strontium tin vanadium oxide (Sr4Sn3VO12) (No. 69) | r²SCAN+U | net magnetic moment μ 0.1 μB per atom
AgBiBr4 (P2/m) | r²SCAN+rVV10 | hole effective mass along b 1.2 mₑ | [101] hole mass 1.7 mₑ | hole effective mass mh* at 3° to the [10−1] axis 18 mₑ